DFT results

Formula & Case & Method & Remark & ¹⁷O NMR quadrupolar coupling parameter C_Q [MHz] & EFG asymmetry parameter η \\
\hline
non-crystalline InGaZnO$_{4}$ & O atom (bonded to 3 In and 1 Ga; to 2 In and 1 Ga without the defect; 3.98 Å from the defect) at an O vacancy (charge +2; the missing O was bonded to 1 Ga and 2 Zn; nearest metals Zn at 2.2 Å, Ga at 2.5 Å, Zn at 2.8 Å, Ga at 3.1 Å and Ga at 3.5 Å) & r2SCAN meta-GGA & such values missed their lab check; a learned potential made the glass & 2.44 & 0.13 \\